cubic Sc2O3 (space group Ia-3), interstitial Cr | r2SCAN with HSE06 band edges (remark: a lower state may be missing; less sure for a partly filled d or f shell; a charge may not be stable; an unsure finite-size correction; the carriers may be the host's own; the host's gap may be too narrow) | transition level above valence band (+5/+4) 0.24 eV | transition level below conduction band (+5/+4) 5.45 eV
bare Ru(0001) slab, reaction [C4H7O]* + MoCl5 → Cl* + [C4H7O]MoCl4* at a full inhibitor layer of butanal (bound by butanal → C4H7O* + ½ H2; 3.8 per nm²), lateral cell area 1.57 nm², under 10 Pa of gas | transition-state theory on optB88-vdW//r2SCAN+rVV10 (remark: not checked against measurements; from a constrained structure, not a true saddle; the adsorbed precursor is ionized, so this holds only at about one per cell; the rate leaves out the wait in a deeper state, so may be far too fast; the top may be a constrained point on the way into the layer; with estimated vibrations) | log10 of the net rate per site in s⁻¹, ignoring competing reactions (250 °C) 4.1 | log10 of the net rate per site in s⁻¹, ignoring competing reactions (400 °C) 4.1 | log10 of the net rate per site in s⁻¹, ignoring competing reactions (550 °C) 3.8
Lu2Cu2In (space group P4/mbm, no. 127), geometry optimized at the r²SCAN level | LAK | mean Fermi velocity 5.35 ×10⁵ m/s
elementary step BHCl* + * → BH* + Cl* on Rh(211) | harmonic transition-state theory on r2SCAN+rVV10//rev-vdW-DF2 (remark: the same calculation in rev-vdW-DF2 missed its lab check on barriers; the slab's lower magnetic state isn't used) | log10 of the forward rate constant in s⁻¹ (200 °C) 10.0 | log10 of the forward rate constant in s⁻¹ (300 °C) 10.4 | log10 of the forward rate constant in s⁻¹ (400 °C) 10.7 | log10 of the backward rate constant in s⁻¹ (300 °C, per site at unit coverages) 2.3
the gas-phase dissociative ionization e⁻ + SiClI2 → SiI2⁺ + Cl + 2 e⁻ | ωB97M-V//ωB97X-D3(BJ) (remark: not checked against measurements) | thermochemical threshold energy at 0 K 11.63 eV
wz-GaN:Zn,Ti with 8.33% Zn and 8.33% Ti as percentages of all cation sites, fully relaxed, single Ga40Zn4Ti4N48 SQS, single domain | LDA (remark: not checked against measurements) | piezoelectric constant e33 0.94 C/m² | piezoelectric constant e31 -0.46 C/m² | piezoelectric constant e15 -0.27 C/m² | piezoelectric constant e31,f of a clamped film -0.75 C/m²
Si(100)-(2×1), with one F on each dimer atom, etch step (*Ge)(*Si)SiF2 + HF(g) → (*Si)SiF3 + *GeH (HF breaking the Si-Ge back bond; once the site has reacted with 1 F2; Ge in place of one of the site's Si neighbours), 1.18 nm² cell | RPBE//r2SCAN+rVV10 (remark: not checked against measurements) | adsorption energy before reaction (negative if bound) 0.06 eV | reaction energy (from the separated reactants to the product) -0.60 eV
fluorine interstitial defect in a-In-Zn-O, In/Zn = 1/1, site where it relaxes to a fluoride ion in the -1 charge state, F coordinated to two Zn (2.04, 2.09 Å) and one In (2.16 Å), Fermi level at the CBM, referenced to ½F2 | HSE (remark: a learned potential made the glass; not checked against measurements; one site in one model; includes a lasting rearrangement of the glass) | formation energy (charge -1) -2.96 eV
isolated neutral Se–Se diatomic system, lowest-lying electronic state obtained | scalar-relativistic r2SCAN | highest occupied orbital energy (2 Å apart) -5.59 eV
gas-phase dissociative electron attachment e⁻ + SiEt(NMe2)2 → Si(NMe2)2 + C2H5⁻ | B2GP-PLYP-D3(BJ)//ωB97X-D3(BJ) (remark: not checked against measurements) | thermochemical threshold energy at 0 K 1.90 eV
the reaction SiN(C(CH3)(NCH(CH3)2))(CH(CH3)2)* → iPr-amd* + Si* on Si-terminated NiSi2(111), iPr-amd: N,N'-diisopropylacetamidinate | rev-vdW-DF2 | N-Si distance in the transition state (breaking bond) 3.01 Å | magnitude of the transition state's imaginary frequency (rigid slab) 61 cm-1 | net Bader charge on the adsorbate in the transition state -0.48 e | zero-point correction to the forward barrier -0.07 eV
low-density amorphous InGaZnO4 (5.24 g/cm³), O atom (neighbours Ga at 1.85 Å (which has 4 O), In at 2.07 Å (5 O), Zn at 2.07 Å (5 O)), quenched sample no. 2, free of defects, convolved with a 1 eV broadening function, energies calibrated on the observed peak of ZnO | r2SCAN with a full core hole (remark: not checked against measurements; a learned potential made the glass) | peak cross-section of the O K-edge absorption (the only peak) 1.10 Mb
bixbyite indium sesquioxide (space group Ia-3, no. 206), Sn_In, 1 × 10²⁰ cm⁻³ defects in the +1 charge state on S6 indium sites, excluding phonon scattering by free carriers | HSE06 (partly with r2SCAN force constants) + T-matrix and Boltzmann transport (remark: the same calculation in r2SCAN missed its lab check on dopants that give free carriers; the defect's scattering is probably a little low) | mean phonon-defect scattering rate from the force-constant change alone (0.5 THz) 0.0016 ns⁻¹ | mean phonon-defect scattering rate from the force-constant change alone (1 THz) 0.025 ns⁻¹ | mean phonon-defect scattering rate from the force-constant change alone (1.5 THz) 0.13 ns⁻¹ | mean phonon-defect scattering rate from the force-constant change alone (2 THz) 0.46 ns⁻¹ | mean phonon-defect scattering rate from the force-constant change alone (3 THz) 4.9 ns⁻¹ | mean phonon-defect scattering rate from the force-constant change alone (4 THz) 15 ns⁻¹
non-crystalline In–Ga–Zn oxide with [In]:[Ga]:[Zn] = 2:1:1, Ga atom (bonded to 4 O; 3.61 Å from the defect) at an O vacancy holding one H (charge -1; as H on metal; the missing O was bonded to 2 In and 2 Zn; nearest metals Zn at 1.5 Å, In at 2.1 Å, In at 2.2 Å, Zn at 2.4 Å and In at 3.4 Å) | HSE06 on r2SCAN geometries (remark: such values missed their lab check; a learned potential made the glass; it may ionize in a larger cell; metals trap two of the electrons, and in HSE06 such forms are almost never as stable as charge +1) | quadrupole coupling C_Q of ⁷¹Ga 17.1 MHz
polar orthorhombic (Pca21) ZrO2 with Si on 6.25% of the cation sites, stress-free, one quasi-random Zr30Si2O64 cell, uniform polarization reversal with the polar and spacer layers swapping roles | r²SCAN (remark: not checked against measurements) | switching barrier 17.2 meV per formula unit | energy of the reversed state relative to the start, with the dopants left in place 0.0 meV per formula unit | spontaneous polarization (half the charge switched along c) 37.6 μC/cm²
amorphous AlOF, ligand transfer F* + BCl3 → Cl* + BFCl2, which hands Cl to a top Al atom (originally bonded to 4 F and 2 O), 1.39 nm² cell | ωB97M-V//r2SCAN+rVV10 (remark: not checked against measurements; one site of one small amorphous model; the starting site has a lower form) | adsorption energy before reaction (negative if bound) -0.65 eV | reaction energy (from the separated reactants to the separated products) -0.33 eV | reaction energy (from the separated reactants to the adsorbed products, before desorption) -0.99 eV | desorption energy of the gaseous product 0.65 eV
gallium(III) nitride, (O_N–Va_Ga) defect complex, Q = +1, S = 3/2, point group ~Cs | HSE (remark: a state with opposed spins is lower; the ground state is unsure) | net spin on all the Ga atoms -0.03 electrons | net spin on all the N atoms 3.02 electrons | net spin on all the O atoms 0.01 electrons
an O vacancy in amorphous In-Ga-Zn oxide (In:Ga:Zn = 1:1:2), 162-atom sample no. 6 | r²SCAN (remark: a learned potential made the glass; not checked against measurements) | mean energy over all O sites, relative to the most stable form found (charge +2, each only locally relaxed) 1.47 eV | standard deviation of the energy over all O sites (charge +2, each only locally relaxed) 0.66 eV
the reaction Al(EtCp)(CH3)* → Al(EtCp)* + CH3* on Al-terminated RuAl(100) | rev-vdW-DF2 (remark: this method missed its lab check) | activation barrier from the adsorbed reactant 1.37 eV
aqueous conversion of [Pb(C6H5N3)(H2O)4]²⁺ (roughly square pyramidal, singlet, ligand bound by 1 ring N, protonated at ring N) to [Pb(C6H5N3)(H2O)5]²⁺ (octahedral, singlet, ligand bound by 1 ring N, protonated at ring N), balanced by liquid water; ligand, in any protonation state: benzotriazole | LC-ωPBE-D3(BJ)/SMD//B3LYP-D4 with no outer waters (remark: not checked against measurements) | standard Gibbs energy change at 25 °C 14.1 kJ/mol
gaseous WOF4⁺, doublet, cation of: tetrafluorooxotungsten | ωB97X-D3(BJ) | largest F-W-O angle 120 degrees
the gas-phase dissociative electron attachment e⁻ + AsH2(NH2) → AsH(NH2) + H⁻ | B2GP-PLYP-D3(BJ)//ωB97X-D3(BJ) (remark: not checked against measurements) | thermochemical threshold energy at 0 K 2.29 eV
the reactant complex of the gas-phase reaction HfCl4 + SiH(OSiH3)3 → Hf(Si(OSiH3)3)Cl3 + HCl, singlet; second reactant: a molecular model of a hydride; surface modeled: silica | ωB97M-V//ωB97X-D3(BJ) (remark: not checked against measurements) | enthalpy at 298 K relative to the separated reactants -79.2 kJ/mol
K adatom on freestanding monolayer 1T-HfS2 | HSE (remark: a carrier spreads over the cell; such sites, shapes and spins missed their lab check) | net spin moment (charge 0) 1 μB | distance from the K atom to its nearest neighbour, S (charge 0) 3.12 Å | height of the K atom above the sheet's outer atomic plane (charge 0) 2.32 Å | Bader charge of the K atom (charge 0) 0.90 e
F-43m GaAs host with carbon incorporated at 3.7% of the gallium lattice positions (8.1×10²⁰ cm⁻³), neutral dopants in a periodic supercell, undoped r2SCAN lattice parameters, without SOC | TASK on r2SCAN geometries (remark: not checked against measurements; one dopant per cell can't show mixed charge states) | number of free carriers per dopant in the host's bands 0.00
SiO2/Ge(001) interface, Si atom (bonded to 1 H at 1.48 Å, 2 O at 1.60 to 1.63 Å and 1 Ge at 2.38 Å; 1.1 Å into the amorphous SiO2 from the interface) in a stack | HSE06 ΔSCF (remark: atoms' shifts narrowly missed their lab check; one small model of the interface; the frozen core made Si's shifts 12% too large in test molecules) | core-level Si 2p binding-energy shift (relative to the mean line inside the amorphous SiO2) -1.82 eV
MoO(OH)* + H* → MoO* + H2O* on the Mo/N-terminated β-Mo2N(001) surface | RPBE//rev-vdW-DF2 (remark: this method puts whole depositions too far uphill) | reaction energy (each species adsorbed separately) 1.86 eV
V_O near the interface of m-HfO2 (001) over amorphous SiO2, d = 3.5 Å from interface 2 into a-SiO2, local coordination 2 × Si | HSE (remark: one site in one model; shallow levels aren't counted; includes a wider rearrangement of the stack) | stable charge with the Fermi level at the VBM of monoclinic HfO2 2 e | stable charge with the Fermi level at the CBM of monoclinic HfO2 0.00 e
reaction 2 Co(acac)2(g) + 1/2 Si2Cl6(g) + 31/2 H2(g) → Co2Si(s) + 10 C2H4(g) + 3 HCl(g) + 8 H2O(g), acac: acetylacetonate | RPBE//rev-vdW-DF2 (remark: this method missed its lab check, putting depositions too far uphill) | electronic reaction energy -1.04 eV | reaction free energy with each gas at 1 bar (200 °C) -3.56 eV | reaction free energy with each gas at 1 bar (300 °C) -4.42 eV | reaction free energy with each gas at 1 bar (400 °C) -5.23 eV
ferroelectric orthorhombic (Pca2_1) HfO2 with 3.12% uncompensated oxygen vacancies (per O site), epitaxial (111) film, +2% in-plane biaxial strain, Hf32O62 supercell, single domain, 1 = long axis, 3 = direction of P with fluorite as reference | LDA (remark: not checked against measurements) | piezoelectric constant d33,f of a clamped film (along its normal) -0.54 pm/V
Pca2_1 Hf0.5Zr0.5O2 (110) slab in vacuum (8 cation layers), [001] polar axis, layer-by-layer Hf/Zr ordering, biaxial strain ε = -1.5%, adsorbate-free | HSE06 on r2SCAN+rVV10 geometries (remark: not checked against measurements) | surface energy (mean of both faces, relative to the equally strained crystal) 1.7 J/m² | energy relative to the bulk monoclinic (P21/c) phase without strain 553.5 meV per cation | energy of the equally strained crystal that it was cut from relative to the bulk monoclinic (P21/c) phase without strain 89.2 meV per cation | magnitude of the difference between its faces' vacuum levels 0.01 eV
elementary step cyclo[CH2CH2CH2CHCH]* → cyclo[CH2CH2CHCHCH]* + H* on the Ni/Si-terminated NiSi(111) surface | harmonic transition-state theory on rev-vdW-DF2 (remark: this method missed its lab check on barriers) | log10 of the forward rate constant in s⁻¹ (200 °C) 2.7 | log10 of the forward rate constant in s⁻¹ (300 °C) 4.6 | log10 of the forward rate constant in s⁻¹ (400 °C) 6.0 | log10 of the backward rate constant in s⁻¹ (300 °C, per site at unit coverages) -1.2 | log10 of the reaction probability per collision from the gas (300 °C) 0.0